DFT results

Task: estimate the r2SCAN+rVV10 result for the reaction GaCl3(g) + NH2* → NH(GaCl2)* + HCl(g) (exchange with a surface group; the two bonds swap partners) at a surface Ga atom on otherwise clean GaN(10-10) (a neighbouring N bears H, 1.32 nm² cell) (remark: the saddle covers only part of the step).
Answer: TS distance between the Ga and N atoms that become bonded 1.88 Å, TS distance between the Cl and H atoms that become bonded 1.99 Å, TS bond length of the N–H bond that is cleaved 1.05 Å, TS bond length of the Ga–Cl bond that is cleaved 3.29 Å and lower bound on the imaginary frequency of the transition state 119 cm⁻¹